* Li2BaSiTe4 in I-42m, (100) surface, 7.5 Å film: DFT (PBEsol) surface energy 0.3 J/m2